Computed values

| crystal | space group | case | functional | remark | surface formation energy [J m-2] |
|---|---|---|---|---|---|
| CrB-type GeY | - | (1 1 0) facet, 3.9 Å slab | r2SCAN+D3(BJ) | - | 1.84 |
| ordered Sr0.5Ca0.5TiO3 | I-42m | (1 0 0) facet, 10.8 Å slab | GGA-PBEsol | - | 1.03 |
| BiMnSe3 | P2_1/m | (0 1 0) facet, 3.6 Å slab | r²SCAN | doubtful: it includes the strain energy of another functional's geometry | 0.18 |
| AuPd8Sn6 | R-3 | (11-20) facet, 7.8 Å slab | r²SCAN | doubtful: it includes the strain energy of another functional's geometry | 1.13 |
| Zr3O | P6322 | (11-20) surface, 11.2 Å film | HSE | doubtful: it includes the strain energy of another functional's geometry | 2.38 |
| AlAsO4 | Cmmm | (100) surface, 12.0 Å film | r²SCAN | - | 2.53 |
| Ba4Cl4Si | C2/m | (1 1 0) facet, 13.2 Å slab | WC | doubtful: it includes the strain energy of another functional's geometry | 0.43 |
| MgRu5Y6 | Immm | (0 0 1) facet, 21.6 Å slab | r²SCAN | - | 1.67 |
| F6Li2Sn | P4_2/mnm | (0 0 1) facet, 13.8 Å slab | GGA-PBEsol | - | 0.24 |
| FeHfMgSc | P4mm | (1 1 0) facet, 10.8 Å slab | PET-OMat-S (machine-learned potential) | - | 1.19 |
| ordered RuGe0.5Si0.5 | Fm-3m | (1 1 0) facet, 6.3 Å slab | r²SCAN | - | 1.51 |
| AsHgSbSr2 | Cmc2_1 | (0 1 0) facet, 16.7 Å slab | MACE-MPA-0 (machine-learned potential) | - | 0.57 |
| Pb3Se4Sn | P4/mmm | (1 1 0) facet, 15.1 Å slab | MACE-MPA-0 (machine-learned potential) | - | 0.17 |
| BiS2Sc | C2/c | (0 1 0) facet, 3.6 Å slab | r2SCAN+SOC | doubtful: it includes the strain energy of another functional's geometry | 0.48 |
| MgSnZr | P4/nmm | (1 0 0) facet, 10.2 Å slab | MACE-MPA-0 (machine-learned potential) | - | 1.04 |
| Ru5W | P-62m | (10-10) facet, 8.2 Å slab | MACE-MPA-0 (machine-learned potential) | - | 3.03 |